B4H16LiY (space group #111)
functional: HSE06
calculated bandgap in the monolayer limit: 7.27 eV

BrPoRh (space group #12)
functional: HSE06
calculated bandgap in the monolayer limit: 2.07 eV

BiS4U (space group #10)
functional: r²SCAN+rVV10
calculated bandgap in the monolayer limit: 1.14 eV
calculated Eg,dir (monolayer): 1.16 eV
calculated monolayer band gap with spin-orbit coupling: 0.87 eV

AlPS4 (space group #12)
functional: HSE06
calculated bandgap in the monolayer limit: 3.25 eV

NbTeS4 (space group P-1)
functional: HSE06
calculated bandgap in the monolayer limit: 1.13 eV

F8Ge3 (space group #14)
functional: HSE06
calculated bandgap in the monolayer limit: 6.04 eV

AuNb2S4 (space group #156)
functional: r²SCAN+rVV10
calculated bandgap in the monolayer limit: 0.00 eV

F2O2W (space group #26)
functional: HSE06
remark: The exfoliation energy lies outside the usual range, so it may be wrong
calculated bandgap in the monolayer limit: 3.80 eV

LuTeBr (space group Pmmn)
functional: HSE06
calculated bandgap in the monolayer limit: 2.03 eV

CaSnI4 (space group C2/m)
functional: HSE06
calculated bandgap in the monolayer limit: 3.12 eV

AsTeAt (space group P3m1)
functional: HSE06
calculated bandgap in the monolayer limit: 1.46 eV

NbNi2TeSe2 (space group P21/m)
functional: r²SCAN+rVV10
calculated bandgap in the monolayer limit: 0.00 eV